First-principles data

1. Ca₆O₇SV in F4̄3m: r2SCAN net magnetization 0.07 Bohr magnetons per atom
2. intermetallic CoFe₂Ni₉ in P4/mmm: MACE-MPA-0 (machine-learned potential) lowest Γ-point phonon frequency excluding acoustic modes (imaginary reported as negative) 111.1 cm-1
3. MnCu4Hg5 in P4/mmm, -1.2% biaxial strain in the (001) plane: MACE-MPA-0 (machine-learned potential) atomic volume 17.1 Å³ per atom
4. As₂B₅N₃ in Cm, -1% biaxial strain in the (001) plane: r2SCAN lattice constant a 9.458 Å, unit-cell parameter b 2.878 Å, cell parameter along the c axis 7.165 Å, mass density 4.780 g/cm^3, mean NN distance 1.669 Å, min. As–1NN distance 1.948 Å
5. intermetallic NbIrCo in P6₃/mmc: AM05 density of states within about 0.2 eV of the Fermi energy 0.771 states/eV per atom
6. intermetallic Ir₂Co₇Ni in P3m1: PET-OMat-S (machine-learned potential) heat of formation 0.04 eV per atom
7. Lu3RuGa2Zn3 in P-62m, on the lattice of Sc3RuGa2Zn3: r2SCAN incompressibility 122 GPa
8. C12H12S4 in P21/c, at 8 GPa: TASK orientationally averaged effective hole mass (harmonic average) 0.529 m_e
9. Pb2In2O5 in Immm: PBEsol heat of formation -0.95 eV per atom
10. intermetallic Sc₄RhCu₂Sn in R3̄m: PBEsol heat of formation -0.56 eV per atom
11. SbGa3N2P2 in P3m1: HSE06 calculated band gap Eg 0.00 eV
12. lead cadmium tin selenide Pb₂CdSnSe₄ in R3̄m: HISS CBM effective mass 0.16 m_e
13. cobalt zinc cadmium silicide Co₆Zn₂CdSi₃ in Cmmm: PBEsol+DMFT largest screened d-shell local moment in the paramagnetic phase 0.164 μ_B, maximum instantaneous local moment of a d shell 1.319 μ_B, quasi-particle mass in units of the bare band mass 1.423
14. intermetallic NiCu in P3m1: PBEsol density of states within about 0.2 eV of the Fermi energy 1.147 states/eV per atom, mean carrier speed at the Fermi energy 2.506 10⁵ m/s, spin polarization P close to the Fermi level -61.22 %, largest local magnetic moment (spin contribution) 0.424 μ_B
15. Cd₆S₅Te in P31m: PBEsol calculated Eg^dir 0.878 eV
16. intermetallic La₃YAu₄Pb₄ in C2/m, on the lattice of La3YAu4Ge4: HSE06 density of states within about 0.4 eV of the Fermi energy 0.379 states/eV per atom